## O diffusion along the coincidence interface of Ir(111) with Ta-terminated WC-type TaN(0001), matched at 16:13 surface cells, rotated by 13.9°, TaN strained by 2.7% and 2.7%
RPBE results
remark: the same calculation in r2SCAN missed its lab check; an idealized interface
interstitial O migration energy along [1̄01]: 2.60 eV
interstitial O migration energy along [12̄1]: 2.60 eV

## O diffusion along the coincidence interface of Mo(110) with TiN(001), matched at 12:10 surface cells, rotated by 26.2°, TiN strained by -1.9% and -4.1%
r2SCAN results
remark: this method missed its lab check; an idealized interface
interstitial O migration energy along [1̄11]: 1.27 eV
interstitial O migration energy along [11̄2]: 1.27 eV